DFT results

## Pt2Ni2GeSi3 [#6]
DFT (PBE) results
density of states within about 0.2 eV of the Fermi level: 0.315 states/eV per atom

## InFeO3 [#161], spin-paired calculation
DFT-LDA results
remark: doubtful
density of states within about 0.2 eV of the Fermi level: 1.171 states/eV per atom

## CrN [#194]
r2SCAN meta-GGA results
remark: doubtful
density of states within about 0.2 eV of the Fermi level: 0.697 states/eV per atom
mean Fermi velocity: 3.721 10⁵ m/s

## Hf2ZrRuN4 [#47], under biaxial strain of +1.6% in the (001) plane, other dimensions fixed
revTPSS results
density of states within about 0.2 eV of the Fermi level: 0.345 states/eV per atom

## RuCoPtNi [#25]
r2SCAN meta-GGA results
density of states within about 0.2 eV of the Fermi level: 1.040 states/eV per atom
mean Fermi velocity: 3.006 10⁵ m/s
spin polarisation near the Fermi level: -9.05 %
largest spin moment on one atom: 1.771 μB

## TaN [P63/mmc], on the lattice of ZrN
LDA+SOC results
density of states within about 0.2 eV of the Fermi level: 0.284 states/eV per atom

## RuCo2Si6 [Immm], at 10 GPa
DFT-LDA results
density of states within about 0.2 eV of the Fermi level: 0.420 states/eV per atom

## FeNi2 [Cmmm], -1.5% biaxial strain in the (100) plane
DFT (PBE) results
density of states within about 0.2 eV of the Fermi level: 0.843 states/eV per atom
spin polarisation near the Fermi level: -62.95 %
largest spin moment on one atom: 2.738 μB
energy relative to the unstrained cell: 4.217 meV/atom
mean in-plane stress, positive in tension: -3.834 GPa

## LaMnSi2 [#123]
DFT (PBEsol) results
density of states within about 0.2 eV of the Fermi level: 0.806 states/eV per atom
mean Fermi velocity: 2.943 10⁵ m/s

## SnWS3Se [#156]
r2SCAN+rVV10 results
density of states within about 0.2 eV of the Fermi level: 0.248 states/eV per atom

## PbSi4CGe4 [#44], +1% equibiaxial strain in (001)
DFT-LDA results
remark: doubtful
density of states within about 0.2 eV of the Fermi level: 0.143 states/eV per atom

## bcc Cr
r2SCAN meta-GGA results
density of states within about 0.2 eV of the Fermi level: 0.614 states/eV per atom
mean Fermi velocity: 5.707 10⁵ m/s
shear modulus (Hill average): 132.3 GPa
Young's modulus (Hill average): 343.7 GPa
elastic constant C11: 555.0 GPa
elastic constant C12: 150.0 GPa
experiment: shear modulus = 115 GPa (293 K, isotropic aggregate), Young's modulus = 279 GPa (293 K), C11 = 346 GPa (single crystal), C12 = 67 GPa (bcc)

## GePbC2 [#156]
DFT-LDA results
density of states within about 0.2 eV of the Fermi level: 0.243 states/eV per atom
mean Fermi velocity: 5.311 10⁵ m/s

## WMoN2 [P-3m1], -1% biaxial strain in the (0001) plane
DFT (PBEsol) results
density of states within about 0.2 eV of the Fermi level: 0.431 states/eV per atom
mean Fermi velocity: 7.524 10⁵ m/s
energy relative to the unstrained cell: 4.615 meV/atom
mean in-plane stress, positive in tension: -7.441 GPa

## Zr3Ti3In2C2 [P4mm]
DFT (PBE) results
density of states within about 0.2 eV of the Fermi level: 0.665 states/eV per atom
energy relative to the P-4m2 order: 5.612 meV/atom

## TiWNbC2 [#160]
SCAN results
density of states within about 0.2 eV of the Fermi level: 0.349 states/eV per atom

## Cu4SbAs [P4mm], +2.25% biaxial strain in the (001) plane
LAK results
density of states within about 0.2 eV of the Fermi level: 0.327 states/eV per atom
energy relative to the unstrained cell: 5.983 meV/atom
mean in-plane stress, positive in tension: 3.091 GPa

## L12 Pt3Ga
DFT (PBE) results
density of states within about 0.2 eV of the Fermi level: 0.682 states/eV per atom
mean Fermi velocity: 3.401 10⁵ m/s

## W2IrPt [#25], -0.75% equibiaxial strain in (100)
DFT (PBEsol) results
density of states within about 0.2 eV of the Fermi level: 0.475 states/eV per atom
mean Fermi velocity: 5.283 10⁵ m/s
energy relative to the unstrained cell: 3.833 meV/atom
mean in-plane stress, positive in tension: -5.497 GPa

## Fe3Co [#65]
DFT-LDA results
remark: doubtful
density of states within about 0.2 eV of the Fermi level: 1.351 states/eV per atom

## Hf3TiN4 [#65]
PW91 results
density of states within about 0.2 eV of the Fermi level: 0.377 states/eV per atom

## Pd3Cu [#65], +1.6% equibiaxial strain in (001)
rSCAN results
density of states within about 0.2 eV of the Fermi level: 1.032 states/eV per atom
mean Fermi velocity: 3.550 10⁵ m/s

## CdZnO2 [#123]
WC results
remark: doubtful
density of states within about 0.2 eV of the Fermi level: 0.046 states/eV per atom

## W3TiSi5 [#8]
r2SCAN+rVV10 results
density of states within about 0.2 eV of the Fermi level: 0.185 states/eV per atom